Simulation summary

We ran r²SCAN+rVV10 on the reaction O-AlMeCl* + OH → O-AlCl(OH)* + Me (ligand's substitution by a radical; following O-H* + AlMe2Cl → O-AlMeCl* + CH4; the grafted Al is bonded to one O and one OH of the surface) on SiO2(101) surface (α-cristobalite) bearing 4.9 OH/nm² as single silanols (1.63 nm² cell) (remark: not checked against measurements) and found that its net reaction energy including product desorption, from separated reactants to separated products is -2.00 eV, its energy of the separated products relative to the separated reactants, at the best site found is -2.21 eV, its energy of the adsorbed products relative to the separated reactants, before desorption is -2.14 eV and its E_des (product) is 0.13 eV.
When the mean spectrum of 8 random O atoms in amorphous indium gallium zinc oxide with an atomic ratio of In:Ga:Zn = 1:4:1 (defect-free, quenched sample 4, 1 eV broadening, energy scale calibrated to ZnO's measured peak) is calculated with r²SCAN with a full core hole (remark: not checked against measurements; a learned potential made the glass), the absolute height of the 1st of 2 peaks in the oxygen K-edge absorption spectrum is 1.01 Mb and the oxygen K-edge photoabsorption cross section at peak 2 of 2 is 0.82 Mb.